First-principles data

Calculations on the etch step F2(g) → F (near the surface, with no covalent bond to it) + F (on the site's own Si), with none of the surface's bonds parted, where F isn't free, but shares its unpaired electron with O, 2.1 Å away (the first reaction of F2 near the Si-O back bond of (*O)3SiF) on α-cristobalite SiO2(101) with 4.9 single Si-OH groups per nm² (in-plane supercell area: 1.63 nm2) with transition-state theory on rev-vdW-DF2//r2SCAN+rVV10 (remark: r2SCAN+rVV10 missed its lab check on barriers; a lower path may exist; a spin crossing wasn't calculated; another bond may react more easily) yield a log10 k_ads→TS (s⁻¹) at 25 °C, adsorbed state as reactant of -5.7 and a log10 k_ads→TS (s⁻¹) at 250 °C, adsorbed state as reactant of 2.1.

Calculations on the reaction N-H* + SiMe(OMe)3 → N-SiMe(OMe)2* + MeOH (first ligand exchange) on β-Si3N4(0001) with 6.0 NH2 and 6.0 NH per nm² (1.50 nm² cell) with transition-state theory on HSE06-D3(BJ)//r2SCAN+rVV10 (remark: r2SCAN+rVV10 missed its lab check on barriers; a higher saddle may lie on the way) yield a log10 surface reaction rate constant (s⁻¹, from the adsorbed state, 100 °C) of -2.6, a log10 surface reaction rate constant (s⁻¹, from the adsorbed state, 200 °C) of 0.4, a log10 surface reaction rate constant (s⁻¹, from the adsorbed state, 300 °C) of 2.3 and a log10 surface reaction rate constant (s⁻¹, from the adsorbed state, 400 °C) of 3.7.

Calculations on the reaction GeH3SiH3(g) → GeH3* + SiH3* (dissociative adsorption) at the two atoms of one dimer (bare Si and bare Si) on otherwise passivated Si(001)-(2×1):H surface (computational cell spanning 2.36 nm^2) with transition-state theory on HSE06-D3(BJ)//r2SCAN+rVV10 (remark: r2SCAN+rVV10 missed its lab check on barriers; a lower path may exist) yield a log10 surface reaction rate constant (s⁻¹, from the adsorbed state, 800 °C) of 8.4 and a log10 surface reaction rate constant (s⁻¹, from the adsorbed state, 1000 °C) of 9.1.

Calculations on the reaction O-H* + ZrCp(NMe2)3 → O-Zr(C5H5)(NMe2)2* + HNMe2 (first ligand exchange) on chlorinated α-Al2O3 (0001) surface with 5.1 terminal Cl and 5.1 bridging OH groups per square nanometre (1.37 nm² simulation cell) with transition-state theory on rev-vdW-DF2//r2SCAN+rVV10 (remark: r2SCAN+rVV10 missed its lab check on barriers; a higher saddle may lie on the way; a lower path may exist; the saddle covers only a later part of the step) yield a log10 k_int (k_int in s⁻¹, from an intermediate) at 100 °C of -46.5, a log10 k_int (k_int in s⁻¹, from an intermediate) at 200 °C of -33.9, a log10 k_int (k_int in s⁻¹, from an intermediate) at 300 °C of -25.7 and a log10 k_int (k_int in s⁻¹, from an intermediate) at 400 °C of -20.0.

Calculations on the reaction AsH* → As* + H* (decomposition of an adsorbed fragment; the group's H moves to a surface Si atom that is two bonds from its site) bridging the two atoms of one dimer (Si and Si) on otherwise bare Si0.5Ge0.5(001)-2×1 surface, biaxially strained by −2.0% to match the in-plane lattice of Si (2.36 nm² simulation cell) with transition-state theory on HSE06-D3(BJ)//r2SCAN+rVV10 (remark: r2SCAN+rVV10 missed its lab check on barriers; one random arrangement of the alloy) yield a log10 of k in 1/s for the activated step at a temperature of 400 °C of 7.4, a log10 of k in 1/s for the activated step at a temperature of 600 °C of 8.6, a log10 of k in 1/s for the activated step at a temperature of 800 °C of 9.4 and a log10 of k in 1/s for the activated step at a temperature of 1000 °C of 10.0.

Calculations on the reaction O-SnMe3* + H2O → O-SnMe2(OH)* + CH4 (co-reactant's ligand exchange; following O-H* + SnMe4 → O-SnMe3* + CH4; the grafted Sn is bonded to one O of the surface) on OH-covered bixbyite In2O3(111), bridging OH site density 3.4 per nm² (1.78 nm² simulation cell) with transition-state theory on HSE06-D3(BJ)//r2SCAN+rVV10 (remark: r2SCAN+rVV10 missed its lab check on barriers; a higher saddle may lie on the way; the barrier may be largely the molecule's release from another site) yield a log10 k_ads→TS (k in s⁻¹) at 400 °C of 0.0.

Calculations on the reaction OH* + H* → H2O(g) (recombinative desorption) at two neighbouring top atoms (In-OH and In-H) on H-passivated InN(0001), except at the reaction site (H coverage of 3/4 monolayer, surface supercell of 1.30 nm²) with transition-state theory on rev-vdW-DF2//r2SCAN+rVV10 (remark: r2SCAN+rVV10 missed its lab check on barriers; the surface rearranged as it relaxed) yield a log10 of k in 1/s for the activated step at a temperature of 400 °C of 6.3, a log10 of k in 1/s for the activated step at a temperature of 550 °C of 7.6 and a log10 of k in 1/s for the activated step at a temperature of 700 °C of 8.6.

Calculations on the reaction O-H* + O-Ti(OiPr)3* → (O)2Ti(OiPr)2* + iPrOH (later ligand exchange; following O-H* + Ti(OiPr)4 → O-Ti(OiPr)3* + iPrOH; the grafted Ti is bonded to two O of the surface) on hydroxylated monoclinic HfO2(-111), with 2.3 terminal OH and 2.3 bridging OH per nm² (1.31 nm² cell) with transition-state theory on HSE06-D3(BJ)//r2SCAN+rVV10 (remark: r2SCAN+rVV10 missed its lab check on barriers; a higher saddle may lie on the way; a lower path may exist; the products lie above the transition state) yield a log10 of k in 1/s for the activated step at a temperature of 100 °C of -5.9, a log10 of k in 1/s for the activated step at a temperature of 200 °C of -2.0, a log10 of k in 1/s for the activated step at a temperature of 300 °C of 0.5 and a log10 of k in 1/s for the activated step at a temperature of 400 °C of 2.3.